DFT results

Crystal	Space group	System	Theory	Adsorption energy of H on an anion [eV]
Ni2V4O9	Cc, monoclinic	(010)-oriented surface, on: anion, u: V 2	r²SCAN+U with 2 eV on V	-1.29
triiron tetraoxide	Imma, orthorhombic	(110)-oriented surface	r²SCAN+U	-1.09
melilite-type K2CoV2O7	-	(001)-oriented surface	r²SCAN+U	0.10
zircon-type NbBO4	-	(101)-oriented surface	r2SCAN	0.27
RbYMnWO6	P21, monoclinic	(001)-oriented surface	r²SCAN+U	0.25
α-dimanganese silicate	-	(100)-oriented surface	r²SCAN+U	0.99
Pb2Ti3O8	C2/m, monoclinic	(100)-oriented surface	r²SCAN+U	0.43
Bi10Mo3O24	C2	(100) surface	r2SCAN	-0.12